DFT results

According to ωB97X-D3(BJ), gaseous AgI⁺ (doublet, cation of: silver monoiodide) has a distance between Ag and I of 2.653 Å.